With r2SCAN+rVV10, we obtain for the reaction C3H8(g) → CH(CH3)2* + H* (dissociative adsorption) at two neighbouring top atoms (bare Si and bare Si) on otherwise H-covered (0001) surface of 4H-SiC (0.98 nm² supercell) a length of the newly formed C-Si bond in the product of 1.94 Å and a length of the newly formed H-Si bond in the product of 1.49 Å. With PBE0-D3(BJ), we obtain for gaseous [W(OH)5]2 (remark: a ground state's spin is unsure) a molecular dipole of 0.75 D, an ε$_{HOMO}$ of -5.59 eV, a theoretical HOMO–LUMO gap of 3.51 eV, an E$_{ZPVE}$ of 372.3 kJ/mol, an entropy at 298 K and standard pressure of 581 J/(mol K) and a strongest infrared absorption peak, harmonic wavenumber of 610 cm^-1. With r2SCAN+rVV10, we obtain for Ir(111) under 3% of biaxial compression an ε$_{d}$ (surface-layer Ir, E$_{F}$ = 0) of -2.58 eV. With ωB97M-V//ωB97X-D3(BJ), we obtain for the gas-phase dissociation InMe2(iBu)⁻ → InMe(iBu) + CH3⁻ (remark: not checked against measurements) an energy of dissociation at 0 K of 2.97 eV. With r2SCAN with spin–orbit coupling + Boltzmann transport with a constant mean free path, we obtain for TaMoN (P4/nmm) (r2SCAN structure) (remark: the same calculation in r2SCAN missed its lab check; the lattice has imaginary phonons at 295 K in one or more functionals; so anisotropic that a polycrystal's value can lie far from the mean) an ordinary R$_{H}$ at 295 K (H ∥ a, low-field limit, negative if electron-like) of -2.31 ×10⁻¹⁰ m³/C, a weak-field ordinary Hall constant at 295 K for a c-axis field (positive if hole-like) of -0.971 ×10⁻¹⁰ m³/C and an orientationally averaged weak-field ordinary Hall coefficient at 295 K of -1.86 ×10⁻¹⁰ m³/C. With r2SCAN, we obtain for Ca-substituted Pbca HfO$_{2}$ (antipolar orthorhombic), Ca/(all cations) = 3.12%, compensating O vacancy site fraction = 1.56% (lattice-matched to the polar phase's (111) plane under +2% biaxial strain, own minimum-energy orientation, cation disorder from a single Hf$_{31}$CaO$_{63}$ SQS) (remark: not checked against measurements) an energy above the polar Pca2_1 film of -4.0 meV per formula unit. With RPBE on r2SCAN+rVV10 geometries, we obtain for Li adatom on free-standing 1H-WSe$_{2}$ monolayer with a WSe_3 vacancy cut from the upper face, one W removed with three of its Se neighbours (remark: not checked against measurements; leaving the opening costs more) an E$_{b}$(top→bottom) through the sheet, referenced to the landing site of 0.17 eV and an activation energy for passing through the sheet from below, starting from the landing site of 0.06 eV. With ωB97M-V//ωB97X-D3(BJ), we obtain for gas-phase OsO$_{3}$ fragmenting into OsO$_{2}$ and atomic oxygen (remark: not checked against measurements) a bond dissociation energy at 0 K of 5.98 eV.